Ti(NH2)F2(ads) on TiN(100) with N/Ti termination; rev-vdW-DF2; shortest bond from adsorbate Ti to surface N 1.90 Å; shortest bond from adsorbate Ti to surface Ti 2.72 Å; shortest bond from adsorbate F to surface Ti 2.20 Å; shortest bond from adsorbate N to surface Ti 2.25 Å; Ti-F bond length within the adsorbate 1.91 Å; Ti-N bond length within the adsorbate 2.05 Å